DFT results

Formula & Space group & Case & Theory & Remark & Result \\
\hline
the gas-phase ion-pair formation e⁻ + SnF4(OMe2) → SnF4⁻ + Me2O⁺ + e⁻ & - & - & PBE0-D3(BJ)//ωB97X-D3(BJ) & not checked against measurements & Eth (thermochemical, 0 K) 7.93 eV \\
clean (100)-oriented TiN surface & - & (2,4-dimethylpentadienyl)(ethylcyclopentadienyl)ruthenium adsorbed on a full inhibitor layer of butanal (bound by butanal → C4H7O* + ½ H2; 5.6 per nm²), less one molecule per cell,, lateral cell area: 1.78 nm² & r2SCAN+rVV10 & - & min. d(H···H) between adsorbate and inhibitor 2.15 Å; vertical distance of the precursor's Ru above the undisturbed layer's highest heavy atom 1.0 Å; adsorbate net charge from Bader analysis 0.02 e \\
C & Fd-3m & N on C's site next to a vacancy of C, in its lowest form at each charge & hybrid DFT (HSE06) & - & change in defect formation energy at -1.5% volumetric strain under hydrostatic deformation, charge state 0 -2 meV; change in defect formation energy at +1.5% volumetric strain under hydrostatic deformation, charge state 0 -10 meV; ΔEf at -2% biaxial strain in the (001) plane, lowest-energy defect orientation, q = 0 -165 meV; ΔEf at +2% biaxial strain in the (001) plane, lowest-energy defect orientation, q = 0 -161 meV; formation enthalpy change of the defect in charge state 0 with uniaxial loading along [110] to -1% strain, preferred orientation -84 meV; formation enthalpy change of the defect in charge state 0 with uniaxial loading along [110] to +1% strain, preferred orientation -53 meV \\
H-covered Si(001)-2×1 & - & reaction H* + H* → H2(g) (recombinative desorption; both atoms leave one Si atom) with both atoms from the first of two neighbouring top atoms that aren't dimerised (SiH-H and SiH-H), 2.36 nm² cell & transition-state theory on rev-vdW-DF2//r2SCAN+rVV10 & r2SCAN+rVV10 missed its lab check on barriers & base-10 logarithm of the barrier-crossing rate constant in s⁻¹ at 400 °C 0.2; base-10 logarithm of the barrier-crossing rate constant in s⁻¹ at 600 °C 3.3; base-10 logarithm of the barrier-crossing rate constant in s⁻¹ at 800 °C 5.3; base-10 logarithm of the barrier-crossing rate constant in s⁻¹ at 1000 °C 6.6 \\
gas-phase reaction e + (GaF₃)2 → e + GaF₃⁺ + GaF₃⁻ & - & - & ωB97M-V//ωB97X-D3(BJ) & not checked against measurements & Eth (thermochemical, 0 K) 13.72 eV \\
indium-doped GaN, rocksalt phase, doping level 50% of cation sites & - & 0 GPa, Ga₂₄In₂₄N₄₈ quasirandom supercell, single configuration & DFT (PBEsol) & the same calculation in r2SCAN+rVV10 missed its lab check & ΔE relative to wurtzite 613.7 meV per formula unit \\
low-density non-crystalline InGaZnO₄ (mass density 5.53 g/cm³) & - & In atom (with a share of the trapped electrons; neighbours O at 2.09, 2.23, 2.38 and 2.40 Å; nearest metal Zn at 2.65 Å; 1.89 Å from the defect) at an O vacancy (charge 0; the missing O was bonded to 1 In, 1 Ga and 2 Zn; nearest metals In at 1.9 Å, Zn at 2.0 Å, Zn at 2.2 Å, Ga at 2.3 Å and Zn at 3.6 Å) & DFT (r2SCAN) & such values missed their lab check, which had only other elements; a learned potential made the glass & ¹¹⁵In C_Q -350 MHz; EFG asymmetry parameter η 0.50 \\
electron-impact ion-pair formation from gas-phase C₂F₅Cl giving CF₂ClCF₂⁺ and F⁻ & - & parent molecule: chloropentafluoroethane & CCSD(T)//ωB97X-D3(BJ) & not checked against measurements & Eth (thermochemical, 0 K) 10.94 eV \\
a-In–Ga–Zn–O with cation ratio In:Ga:Zn = 3:2:1 & - & Ga atom (bonded to 4 O; 3.38 Å from the defect) at interstitial H (charge +1; as a hydroxyl; nearest metals In at 2.5 Å, In at 2.7 Å, In at 2.7 Å, In at 2.9 Å and Ga at 2.9 Å) & LAK on r2SCAN geometries & such values missed their lab check; a learned potential made the glass; the sign means little, as η is near 1 & C_Q(⁷¹Ga) 11.7 MHz \\
α-quartz SiO2 & P3221 & Al on Si's site next to interstitial Na, charge 0, C1 symmetry, atom: the defect's Al, with 4 O as neighbours & DFT (r2SCAN) & - & ωE (stiffest axis, all other atoms clamped) 628 1/cm; single-atom vibrational frequency along the axis of intermediate stiffness with all other atoms frozen 560 1/cm; single-atom vibrational frequency in the softest direction with all other atoms frozen 487 1/cm \\
metathesis reaction IrF₆ + SiCl₄ → IrClF₅ + SiCl₃F in the gas phase & - & - & PW6B95-D3(BJ)//ωB97X-D3(BJ) & not checked against measurements; strong spin-orbit coupling is left out & heat of reaction ΔH at 298 K -90.9 kJ mol⁻¹ \\
gas-phase dissociative electron attachment e⁻ + Ti(NEtMe)3 → Ti(NEtMe)2⁻ + NEtMe & - & - & PBE0-D3(BJ)//ωB97X-D3(BJ) & not checked against measurements & Eth (thermochemical, 0 K) 3.16 eV \\
gas-phase reaction of NbF₅ with HN(CH₃)₂ to form Nb(N(CH₃)₂)F₄ by proton transfer and HF elimination & - & - & PBE0-D3(BJ)//ωB97X-D3(BJ) & the same calculation in ωB97M-V missed its lab check on transition metals' reaction enthalpies & heat of reaction ΔH at 298 K 36.9 kJ mol⁻¹ \\
In-La co-doped wurtzite AlN with 12.5% In and 12.5% La on the cation sites & - & 0 GPa, Al₃₆In₆La₆N₄₈ quasirandom supercell, single configuration & hybrid DFT (HSE06) & the same calculation in r2SCAN+rVV10 missed its lab check & k_t² 6.5 % \\
W(110) (clean surface) & - & trimethylaluminium adsorbed, lateral cell area 1.13 nm², under 10 Pa of gas & transition-state theory on rev-vdW-DF2//r2SCAN+rVV10 & this method missed its lab check on desorption & log10 θ_mol,eq (fractional, non-reactive) at 250 °C 0.0 \\
two-atom system of uncharged Si and I in free space & - & state: lowest found, energy reference: free atoms & scalar-relativistic LDA & not checked against measurements & V(r = 0.6 Å) 816.8 eV; V(r = 0.7 Å) 496.6 eV; V(r = 0.8 Å) 306.0 eV; V(r = 0.9 Å) 195.7 eV; V(r = 1 Å) 130.1 eV; V(r = 1.1 Å) 88.75 eV \\
amorphous WO₃ surface bearing 4.1 OH groups per square nanometer, a model of the native oxide on W metal & - & HfCl4 adsorbed on a full inhibitor layer of (dimethylamino)trimethylsilane (bound by SiMe3(NMe2) + H* → SiC3H9* + C2H7N; 2.7 per nm²), less one molecule per cell,, lateral cell area 1.46 nm², under 10 Pa of gas & transition-state theory on r2SCAN+rVV10 & not checked against measurements; one patch of a glass that a learned potential made; with estimated vibrations & log10 θ_mol,eq (fractional, non-reactive) at 250 °C -3.0 \\
Ga(NMe2)3 adsorbed on hydroxylated wurtzite ZnO(0001), with 5.6 bridging OH per nm² & - & associative (non-dissociative) adsorption at 0.92 nm⁻² & ωB97M-V//r2SCAN+rVV10 & not checked against measurements; the slab has an unscreened polarization field; counts from the monomer, though the vapour can be largely dimers; a bond of the surface opens & binding energy to the surface (negative if bound) -3.67 eV \\
amorphous In-Ga oxide (In:Ga = 1:1) & - & In atom (neighbours O at 2.05, 2.06 and 2.08 Å; nearest metal In at 3.19 Å; 1.56 Å from the defect) with the most spin in its sphere at an O vacancy holding one H (charge 0; as H on metal; the missing O was bonded to 3 In and 1 Ga; nearest metals In at 1.6 Å, Ga at 2.2 Å, In at 2.3 Å, In at 3.3 Å and Ga at 3.6 Å) & DFT (r2SCAN) & not checked against measurements; a learned potential made the glass; this method's Ga and In couplings were 30 to 70% too small in two measured radicals; the isotropic part lacks core polarization; this form is never the stable one in HSE06 & isotropic hyperfine parameter a for In-115 3321 MHz; ¹¹⁵In HFCC (smallest-magnitude principal component) 3220 MHz; principal value of A(¹¹⁵In) with the second-largest magnitude 3224 MHz; ¹¹⁵In hyperfine interaction along the principal axis of strongest coupling 3519 MHz \\
gas-phase dissociation ScCl3(NCMe) → ScCl3 + MeCN & - & NCMe: acetonitrile & ωB97M-V//ωB97X-D3(BJ) & not checked against measurements & bond dissociation energy (BDE) at 0 K 1.37 eV \\
Ir & No. 225 & freestanding 1.16 nm (100) film, 6 layers of atoms, upper face decorated with ordered hydrogen adatoms (6.7 nm⁻²), J ∥ [011], T = 300 K & DFT (r2SCAN) & not checked against measurements & ballistic conductance divided by width (Gb/W) 20.8 G₀/nm; ballistic conductance normalised to cross-sectional area 1.39 ×10¹⁵ S/m²; ballistic G/A as a fraction of the bulk value 0.694; bulk-normalized conductivity (CRTA, same τ as bulk) 0.508; ballistic conductance normalized to the clean-film value in the same crystallographic direction 0.821 \\
α-AlF3(01-12) at its fivefold site & - & ligand transfer F* + AlCl(CH3)2 → CH3* + AlFCl(CH3), which hands CH3 to a top Al atom (originally bonded to 5 F), 1.92 nm² cell & transition-state theory on r2SCAN+rVV10 & this method missed its lab check on barriers; a higher saddle may lie on the way; the products lie above the transition state; the saddle may be that of another motion & log10 of the rate constant (s⁻¹) from the adsorbed state at 150 °C 3.4; log10 of the rate constant (s⁻¹) from the adsorbed state at 250 °C 4.9; log10 of the rate constant (s⁻¹) from the adsorbed state at 350 °C 5.9 \\
two-atom system of uncharged Mg and Mo in free space & - & state: lowest found, energy reference: free atoms & scalar-relativistic PBE0 & not checked against measurements & V(r = 0.5 Å) 1006.7 eV; V(r = 0.6 Å) 557.5 eV; V(r = 0.7 Å) 334.0 eV; V(r = 0.8 Å) 215.5 eV; V(r = 0.9 Å) 143.7 eV; V(r = 1 Å) 96.99 eV \\
single Al atom on freestanding 1H-phase MoSe₂ monolayer with two Se vacancies on opposite faces at nearest sites & - & - & RPBE on r2SCAN+rVV10 geometries & not checked against measurements & penetration barrier through the sheet from the landing site 1.67 eV; cross-layer diffusion barrier from the global-minimum site 1.53 eV \\